Task: estimate the PBEsol result for SnGeSi₂O₈ (space group P2/m).
Answer: directionally averaged long-wavelength refractive index 2.001

Task: estimate the GFN1-xTB (tight binding) result for wurtzite BP (+0.8% [0001] uniaxial strain).
Answer: energy relative to the unstrained structure 0.966 meV/atom and uniaxial stress σ (positive in tension) 3.203 GPa

Task: estimate the r2SCAN+D3(BJ)-ATM result for Mg2CdZnSe4 (space group P-42m) (on the lattice of Mg2CdZnS4).
Answer: calculated bandgap energy 2.83 eV

Q: What does r2SCAN+D3(BJ) give for InSc₃Cd₂O₈ (space group R3̄m) ((0001) plane strained biaxially by -3.6%, remaining dimensions unchanged)?
A: The energy relative to the unstrained structure is 41.21 meV/atom and the mean biaxial stress (tension positive) is -15.01 GPa.

Q: What does PBEsol give for Zn5S2Se2Te (space group Imm2)?
A: The electron band mass is 0.11 m_e.

Q: What does PBEsol give for ZnMgTi₂La₄N₂ (space group I4/mmm)?
A: The elastic modulus C13 is 44.70 GPa, the elastic modulus C33 is 220.8 GPa, the elastic modulus C44 is 40.58 GPa, the largest single-site spin moment (m_max) is 0.475 Bohr magnetons, the Poisson's ratio (Hill) is 0.262 and the longitudinal wave speed cL in a polycrystal is 4.747 km/s.

Task: estimate the r2SCAN+D3(BJ)-ATM result for Al₄BP₅ (space group R3m).
Answer: E_f -0.51 eV/atom

Task: estimate the HSE06 result for RbPS₃ (space group Immm).
Answer: calculated bandgap energy 2.98 eV